Simulation summary

compound & space group & case & method & remark & result \\
\hline
Sc₃HfZr₂Ir₆ & C2/m & - & r²SCAN & - & DOS near E_F (about ±0.4 eV) 0.519 states/eV per atom; highest zone-center phonon frequency of the computed cell 274.1 1/cm; ScHfIr₂–ScZrIr₂ mixing energy (Cmmm endmembers as reference) 0.332 meV atom⁻¹ \\
ZrTiAs & I4/mmm & - & DFT-LDA & - & DOS near E_F (about ±0.4 eV) 0.641 states/eV per atom \\
Co₂NiIn₃ & P4/mmm & - & PBEsol+SOC & - & DOS near E_F (about ±0.4 eV) 0.743 states/eV per atom; largest atomic spin magnetic moment 0.634 μB; maximum on-site orbital magnetic moment (absolute value) 0.041 μB \\
MgCoSb & F-43m & - & GGA-PBEsol & - & DOS near E_F (about ±0.4 eV) 0.876 states/eV per atom \\
Nb₅Rh & P2/m & - & r²SCAN & - & DOS near E_F (about ±0.4 eV) 0.815 states/eV per atom \\
Sc3SiTeSe & Imm2 & - & r²SCAN & - & DOS near E_F (about ±0.4 eV) 0.377 states/eV per atom; highest zone-center phonon frequency of the computed cell 352.4 1/cm; Sc₃SiSe₂–Sc₃SiTe₂ mixing energy (Immm endmembers as reference) 21.87 meV atom⁻¹ \\
Ba3Ti2S6 & I4/mmm & +1% biaxial strain in the (001) plane, other dimensions held & GGA-PBEsol & - & DOS near E_F (about ±0.4 eV) 0.640 states/eV per atom; spin polarization P close to the Fermi level 12.84 %; largest atomic spin magnetic moment 0.146 μB; E_strain 2.408 meV atom⁻¹; mean in-plane stress σ_∥ (positive = tensile) 1.579 GPa \\
Co9CuPd2 & Immm & - & GAM & - & DOS near E_F (about ±0.4 eV) 1.197 states/eV per atom; spin polarization P close to the Fermi level -78.23 %; largest atomic spin magnetic moment 1.962 μB \\
Hf2VPd2 & I4/mmm & - & PBEsol+SOC & doubtful: the run may have ended in a false, metastable or unconverged electronic or spin state & DOS near E_F (about ±0.4 eV) 1.232 states/eV per atom; largest atomic spin magnetic moment 0.001 μB \\
Ni4CuAgAl6 & C2/m & - & GGA-PBEsol & - & DOS near E_F (about ±0.4 eV) 0.314 states/eV per atom; polycrystalline shear modulus in the Voigt-Reuss-Hill approximation 62.98 GPa; polycrystalline Young's modulus (Hill) 166.5 GPa; highest zone-center phonon frequency of the computed cell 380.3 1/cm; Ni₂CuAl₃–Ni₂AgAl₃ mixing energy (Cmmm endmembers as reference) 8.122 meV atom⁻¹; ν (Hill average) 0.322 \\
MoW₃C₄ & Cm & - & HSE & - & DOS near E_F (about ±0.4 eV) 0.359 states/eV per atom; polycrystalline shear modulus in the Voigt-Reuss-Hill approximation 100.2 GPa; polycrystalline Young's modulus (Hill) 259.1 GPa; highest zone-center phonon frequency of the computed cell 703.6 1/cm; WC–MoC mixing energy (Cmcm endmembers as reference) -3.110 meV atom⁻¹; ν (Hill average) 0.293 \\
InGa₃P₂Bi₂ & Amm2 & - & optB86b-vdW & - & DOS near E_F (about ±0.4 eV) 0.132 states/eV per atom \\